scalar-relativistic ωB97M-V run on Fe–Nb pair (neutral atoms, isolated), lowest electronic state found, relative to the separate atoms (remark: not checked against measurements) finished: interatomic potential energy U(r) at r = 0.6 Å = 963.9 eV, interatomic potential energy U(r) at r = 0.7 Å = 526.1 eV, interatomic potential energy U(r) at r = 0.8 Å = 288.6 eV, interatomic potential energy U(r) at r = 0.9 Å = 163.2 eV, interatomic potential energy U(r) at r = 1 Å = 94.07 eV, interatomic potential energy U(r) at r = 1.1 Å = 54.22 eV
scalar-relativistic CCSD(T) run on Sb–Au pair (neutral atoms, isolated), lowest electronic state found, relative to the separate atoms (remark: not checked against measurements) finished: interatomic potential energy U(r) at r = 0.9 Å = 525.3 eV, interatomic potential energy U(r) at r = 1 Å = 334.3 eV, interatomic potential energy U(r) at r = 1.1 Å = 216.2 eV, interatomic potential energy U(r) at r = 1.2 Å = 140.4 eV, interatomic potential energy U(r) at r = 1.3 Å = 90.12 eV, interatomic potential energy U(r) at r = 1.4 Å = 57.13 eV
scalar-relativistic PBE0 run on an isolated pair of neutral Ti and Re atoms, lowest electronic state found, relative to the separate atoms (remark: not checked against measurements; lacks spin-orbit coupling, which matters here) finished: interatomic potential energy U(r) at r = 1.6 Å = 0.800 eV, interatomic potential energy U(r) at r = 1.8 Å = -2.030 eV, interatomic potential energy U(r) at r = 2 Å = -2.520 eV
scalar-relativistic MP2 run on Ca–Ti pair (neutral atoms, isolated), lowest electronic state found, relative to the separate atoms (remark: not checked against measurements) finished: interatomic potential energy U(r) at r = 0.25 Å = 5373.0 eV, interatomic potential energy U(r) at r = 0.3 Å = 3529.0 eV, interatomic potential energy U(r) at r = 0.35 Å = 2406.2 eV, interatomic potential energy U(r) at r = 0.4 Å = 1686.3 eV, interatomic potential energy U(r) at r = 0.45 Å = 1216.9 eV, interatomic potential energy U(r) at r = 0.5 Å = 905.6 eV
scalar-relativistic LDA run on an isolated pair of neutral Si and Ag atoms, lowest electronic state found, relative to the separate atoms (remark: not checked against measurements) finished: interatomic potential energy U(r) at r = 1.1 Å = 60.87 eV, interatomic potential energy U(r) at r = 1.2 Å = 37.59 eV, interatomic potential energy U(r) at r = 1.3 Å = 23.18 eV, interatomic potential energy U(r) at r = 1.4 Å = 13.88 eV, interatomic potential energy U(r) at r = 1.5 Å = 7.846 eV, interatomic potential energy U(r) at r = 1.6 Å = 3.884 eV
scalar-relativistic ωB97M-V run on an isolated pair of neutral Br and Xe atoms, lowest electronic state found, relative to the separate atoms (remark: not checked against measurements) finished: interatomic potential energy U(r) at r = 1.3 Å = 80.05 eV, interatomic potential energy U(r) at r = 1.4 Å = 55.87 eV, interatomic potential energy U(r) at r = 1.5 Å = 39.12 eV, interatomic potential energy U(r) at r = 1.6 Å = 27.59 eV, interatomic potential energy U(r) at r = 1.8 Å = 13.95 eV, interatomic potential energy U(r) at r = 2 Å = 6.946 eV
scalar-relativistic PBE0 run on Ti–Fe pair (neutral atoms, isolated), lowest electronic state found, relative to the separate atoms (remark: not checked against measurements) finished: interatomic potential energy U(r) at r = 0.2 Å = 10642.8 eV, interatomic potential energy U(r) at r = 0.25 Å = 6526.7 eV, interatomic potential energy U(r) at r = 0.3 Å = 4174.9 eV, interatomic potential energy U(r) at r = 0.35 Å = 2799.1 eV, interatomic potential energy U(r) at r = 0.4 Å = 1965.4 eV, interatomic potential energy U(r) at r = 0.45 Å = 1433.3 eV
scalar-relativistic MP2 run on an isolated pair of neutral Tc and Ba atoms, lowest electronic state found, relative to the separate atoms (remark: not checked against measurements; less sure, as one determinant describes the pair poorly) finished: interatomic potential energy U(r) at r = 0.6 Å = 1877.9 eV, interatomic potential energy U(r) at r = 2 Å = -0.031 eV, interatomic potential energy U(r) at r = 2.2 Å = -0.558 eV